DFT results

a Ga dangling bond with two As and one O back-bond near the Al2O3/cation-terminated In0.5Ga0.5As(001) interface (0.5 Å into the In0.5Ga0.5As from interface 1, the upper cation-terminated (001) face of In0.5Ga0.5As against Al2O3, total charge +1, reaction: Ga-H + H in a bond of the channel → bare Ga + H2) was studied in HISS (remark: one path at one site in one model; the bonds that change differ from those named; the reactants have a lower arrangement; not checked against measurements), where its forward energy barrier equals 0.98 eV.
Within RPBE, host Ga-O bond close to the interface of an amorphous Al2O3 film on amorphous InGa3Zn2O8 (1.3 Å into the amorphous Al2O3 from interface 1, total charge 0, reaction: among the atoms of Ga-O + H2, a step that breaks H-H and forms O-H and Al-H) (remark: one path at one site in one model; a more direct path may be much lower; a higher saddle may be missing; not checked against measurements) is found to have a forward energy barrier of 1.41 eV and an energy of the transition state relative to the final state of 0.59 eV.
O-vacancy defect near the interface between GeO2 and Ge(001) (0.6 Å into the amorphous GeO2 from interface 1, total charge 0, reaction: Ge-Ge + H2 → Ge-H + H-Ge) was studied in r2SCAN+rVV10 (remark: one path at one site in one model; the bonds that change differ from those named; may include a change elsewhere in the stack; not checked against measurements), where its forward energy barrier equals 1.04 eV, its energy of the transition state relative to the final state equals 1.74 eV and its energy change of the reaction (products minus reactants) equals -0.70 eV.
Within RPBE, a regular Si-O bond near the interface of HfO2/SiO2 on Si0.75Ge0.25(001) strained to Si (0.5 Å into the amorphous SiO2 from interface 1, the upper (001) face of Si0.75Ge0.25 against SiO2, total charge 0, reaction: Si-O + HF → Si-F + H-O) (remark: one path at one site in one model; not checked against measurements) is found to have a forward energy barrier of 1.00 eV, an energy of the transition state relative to the final state of 0.41 eV and an energy change of the reaction (products minus reactants) of 0.58 eV.
an ordinary near-interfacial Si-Si bond in atomistic model 3 of SiO2 on a Si(001) substrate (1.6 Å into the Si from interface 1, total charge 0, reaction: Si-Si + H2 → Si-H + H-Si) was studied in r2SCAN meta-GGA (remark: one path at one site in one model; the reactants have a lower arrangement; not checked against measurements), where its forward energy barrier equals 1.57 eV and its energy change of the reaction (products minus reactants) equals -0.04 eV.
a Si dangling bond (backed by two Si and one O) near the interface of HfO2/SiO2 on Si(001) (0.6 Å into the Si from interface 1, the upper (001) face of Si against SiO2, total charge 0, reaction: Si• + HCl → Si-Cl + H) was studied in LC-ωPBE (remark: one path at one site in one model; the released atom ends up bonded, not free; not checked against measurements), where its forward energy barrier equals 0.68 eV.
Within RPBE, a regular Ga-O bond near the interface of Al2O3 on Ga-terminated GaAs(001) (0.6 Å into the amorphous Al2O3 from interface 1, the upper cation-terminated (001) face of GaAs against Al2O3, total charge 0, reaction: Ga-O + H2 → Ga-H + H-O) (remark: one path at one site in one model; not checked against measurements) is found to have a forward energy barrier of 0.96 eV, an energy of the transition state relative to the final state of 0.33 eV and an energy change of the reaction (products minus reactants) of 0.64 eV.
Within HISS, near-interface oxygen vacancy in a-SiO2/a-InGaZnO4 (0.3 Å into the amorphous SiO2 from interface 1, total charge +2, reaction: H in the O vacancy + H on a nearby anion → the vacancy + H2) (remark: one path at one site in one model; the H2 is bound to the site; not checked against measurements) is found to have a forward energy barrier of 2.05 eV.
a Ga dangling bond (backed by three N) near the interface of Si3N4 on the polar faces of Al0.25Ga0.75N (0.6 Å into the Al0.25Ga0.75N from interface 1, the metal face, (0001), of Al0.25Ga0.75N against Si3N4, total charge +1, reaction: Ga-H + H on an anion → bare Ga + H2) was studied in HSE06 hybrid DFT (remark: one path at one site in one model; not checked against measurements), where its forward energy barrier equals 1.35 eV, its energy of the transition state relative to the final state equals 0.40 eV and its energy change of the reaction (products minus reactants) equals 0.94 eV.
Within r2SCAN meta-GGA, host O atom near the interface of a-HfO2 on a-InGaZn4O7 (5.4 Å into the amorphous HfO2 from interface 1, total charge +1, reaction: O-H → H on another O, sought towards the channel's middle) (remark: one path at one site in one model; the start is hardly a minimum; not checked against measurements) is found to have a forward energy barrier of 0.02 eV and an energy change of the reaction (products minus reactants) of -0.70 eV.
an N dangling bond (backed by two Si and one Ga) near the interface of Si3N4 on the polar faces of GaN (1.4 Å into the amorphous Si3N4 from interface 1, the Ga face, (0001), of GaN against Si3N4, total charge +1, reaction: N-H + H on an anion → bare N + H2) was studied in HSE06 hybrid DFT (remark: one path at one site in one model; a lower spin state wasn't relaxed; not checked against measurements), where its forward energy barrier equals 5.15 eV, its energy of the transition state relative to the final state equals 0.23 eV and its energy change of the reaction (products minus reactants) equals 4.92 eV.
Within r2SCAN meta-GGA, a C dangling bond (backed by three Si) near the interface of SiO2 on the polar faces of 4H-SiC (0.8 Å into the 4H-SiC from interface 2, the C face, (000-1), of 4H-SiC against SiO2, total charge 0, reaction: C• + H2 → C-H + H) (remark: one path at one site in one model; the same calculation in HSE06 missed its lab check) is found to have a forward energy barrier of 0.05 eV.